DFT results

NbMoC(120) surface in Fdd2, #43 / r2SCAN / surface energy per unit area 2.79 J m⁻²